DFT results

tetragonal Ni9SbZn2 (space group P4/mmm), neutral vacancy on the Zn sublattice, 48-atom cell; SOGGA; density of states within about 0.4 eV of the Fermi level 1.142 states/eV per atom; spin polarisation near the Fermi level -32.45 %; net spin moment of the cell 10.77 μB; largest spin moment on one atom 0.532 μB